When the crystalline Ru3Cu–a-HfSiO4 interface, interfacial oxygen 7 nm⁻² is calculated with r2SCAN with HSE06 band edges (remark: a learned potential made the glass; doubtful), the ΦBp is 2.695 eV.
When an a-B0.5Ba0.5O0.91N0.23/GaN stack is calculated with r2SCAN with hybrid band edges (remark: a learned potential made the glass), the valence band offset (GaN relative to B0.5Ba0.5O0.91N0.23) is 0.062 eV.